At the ωB97M-V/SMD//B3LYP-D4 level, the fourth intermediate in the aqueous cleavage of the Si-N bond of Si(NH2)3-NHSiH3 (a cluster model of silicon nitride) by water (helped by H2SO4) (3 further explicit waters, etchant at 1 mol/L, its parts already together, associative path; at this point: adduct) shows a Wiberg bond order (WBO) of the silicon–nitrogen bond to the leaving group of 0.69, an IAO charge on the central Si atom of 1.73 e and a leaving N atom charge (IAO) of -1.19 e. At the ωB97M-V/SMD//B3LYP-D4 level, aqueous-phase scission of the silicon–nitrogen bond in Si(OH)3-NHSi(CH3)3 (a molecular model for SiCN) by HF (3 extra explicit H2O, [etchant] = 1 M, associative pathway) (remark: this method missed its lab check) shows an electronic energy ΔE of the prereaction complex referenced to the free reactants of -52.5 kJ mol⁻¹, an electronic energy of the first transition state (Si-F bond formation) relative to the separated reactants of -46.5 kJ mol⁻¹, an electronic energy of INT (adduct) relative to infinitely separated reactants of -99.8 kJ mol⁻¹, a relative electronic energy of TS2 (Si-N scission, separated reactants as zero) of -72.2 kJ mol⁻¹ and an electronic energy of the post-reaction complex with respect to the separated reactants of -101.3 kJ mol⁻¹. At the B2GP-PLYP-D3(BJ)//ωB97X-D3(BJ) level, gaseous P(NH2)3 (name: triaminophosphine) (remark: not checked against measurements) shows a vertical IP of 8.38 eV and an ionization energy (adiabatic) of 7.43 eV. At the RPBE//rev-vdW-DF2 level, Mo(HCl)(NH)Cl3 on Mo/N-terminated β-Mo2N(001) (remark: the same calculation in rev-vdW-DF2 missed its lab check) shows a formation energy relative to Mo(s), HCl(g), NH3(g) and H2(g) of -3.63 eV.